Calculations on a Zn atom (bonded to 4 O; to 5 O without the defect; 2.36 Å from the defect) at an O vacancy (charge +2; the missing O was bonded to 2 Ga and 3 Zn; nearest metals Zn at 2.1 Å, Ga at 2.2 Å, Zn at 2.4 Å, Zn at 2.4 Å and Ga at 2.8 Å) in a-InGaZnO$_4$ (low density, 5.53 g/cc) with HSE06 on r2SCAN geometries (remark: such values missed their lab check; a learned potential made the glass; includes a lasting rearrangement of the glass) yield a ⁶⁷Zn NMR quadrupolar coupling parameter C_Q of 16.1 MHz.